Crystal, Symmetry, Theory, Energy of formation [eV per atom]
LaBiZnO4, P212121, r2SCAN+rVV10, -2.27
scandium indium selenide (Sc3InSe6), "P3m1, trigonal", r2SCAN+rVV10, -1.59
SrGe2VO6, "C2/c, monoclinic", r2SCAN+U, -2.34
delafossite LaCuO2, "R-3m, rhombohedral", r2SCAN+U+rVV10, -2.54
ZrWS5, P4/n, r2SCAN+rVV10, -0.83
AuSbS3, "P-1, triclinic", r2SCAN+rVV10, -0.15
orthorhombic perovskite CaCrO3, -, r2SCAN+U, -2.64
intermetallic Fr5Sr3PtBi3, "Pmn21, orthorhombic", r2SCAN+rVV10, -0.66
TiGe2N4, P63/mmc, r2SCAN, -0.54
IrSF, "Pbcn, orthorhombic", r2SCAN+rVV10, -0.85
BiTeS4, "P1, triclinic", r2SCAN+rVV10, -0.14
manganese iron scandium oxide (MnFeSc2O6), "Ibca, orthorhombic", r2SCAN+U, -2.86
Ge2IrO6, "P-421m, tetragonal", r2SCAN, -1.51
SrMnGa2O6, P21/c, r2SCAN+U, -2.34
NbWCo2, Fm-3m, r2SCAN, 0.06
copper cobalt indium oxide (CuCoInO4), "Imma, orthorhombic", r2SCAN+U, -1.26
yttrium scandium hafnium selenide (YScHfSe5), "P2/c, monoclinic", r2SCAN+rVV10, -1.87
cobalt gold telluride (CoAu2Te5), "P-1, triclinic", r2SCAN+rVV10, -0.06
intermetallic Y2AgIn2, "C2/m, monoclinic", r2SCAN, -0.53
Nb2Ni3P4, P21/m, r2SCAN+rVV10, -0.76
ZnSnSiO5, "Pnma, orthorhombic", r2SCAN+rVV10, -2.23
gallium titanium oxide (Ga5TiO4), "P63/mmc, hexagonal", r2SCAN, -1.53
cobalt aluminum silicide (CoAl2Si), "Pna21, orthorhombic", r2SCAN, -0.29
VSiO3, "Cmcm, orthorhombic", r2SCAN+U, -2.45